Calculated properties

1. LiZn2ScS4 (space group P3m1), (0001) surface: r2SCAN+rVV10 (remark: may be polar) γ_surf 1.41 J/m^2
2. GaTi₃N₂ (space group P6₃/mmc, #194): DFT-r2SCAN bulk modulus 195 GPa
3. Zn₂MoO₅ (space group C2/c, #15): DFT-r2SCAN volume 12.1 Å³ per atom
4. SnMo2Se5 (space group P1): r2SCAN+rVV10 crystallographic density D_x 6.45 g/cm³, ΔE vs. competing phases 20 meV atom⁻¹, cohesive energy 4.29 eV per atom